Computed values

Fe(110) with a single adatom, added Fe atom (originally bonded to 4 Fe) carrying 2 hfac, 1.44 nm² slab cell | r2SCAN+rVV10 (remark: crowded by its periodic images) | atoms-in-molecules (AIM) Bader charge of Fe 1.19 e | total Bader charge of the ligands -4.10 e | displacement of the Fe atom toward the vacuum 0.23 angstrom | minimum Fe-surface bond length 2.44 angstrom | number of remaining Fe–surface bonds 2